Calculated properties

r²SCAN gives MoGeSi in Cmmm, #65 a density of states within about 0.2 eV of the Fermi level of 0.090 states/eV per atom, a Drude plasma energy (mean over directions) of 2.172 eV and a resistivity times mean free path, ρλ (mean over directions) of 63.19 10⁻¹⁶ Ω m².
HSE06 gives CdCsSb in P4/nmm, #129 a density of states within about 0.2 eV of the Fermi level of 0.063 states/eV per atom.
WC predicts that TiSi5Mo2Ru4 in I4/mmm (remark: doubtful: it includes the strain energy of another functional's geometry) has an energy of mixing from Ti3MoRu2 and Si3MoRu2 in the P4/mmm structure of -71.65 meV/atom.
PBEsol+DMFT gives MnRh2Sb in Fm-3m (on the lattice of MnCo2Sb) a largest lasting moment of a d shell in the paramagnet of 3.676 μB and a largest instantaneous moment of a d shell of 3.801 μB.
LDA gives ZnRh3 in P-6m2 a density of states within about 0.2 eV of the Fermi level of 1.227 states/eV per atom and a mean Fermi velocity of 3.186 10⁵ m/s.
PET-MAD-S 1.6+D3(BJ) (machine-learned potential) gives Ca2PN3 in Cmc21 a volume of 14 Å³ per atom.
PET-MAD-S 1.6 (machine-learned potential) predicts that AlZn2Ca2 in Immm, #71 has a shear modulus (Hill average) of 26.64 GPa, a Young's modulus (Hill average) of 65.92 GPa, a Poisson's ratio (Hill average) of 0.237, a longitudinal speed of sound in a polycrystal of 4.726 km/s, a transverse speed of sound in a polycrystal of 2.774 km/s and an elastic Debye temperature of 322.8 K.
PET-OMAD-S (machine-learned potential) predicts that LiO8 in C2, #5 has a volume of 11 Å³ per atom.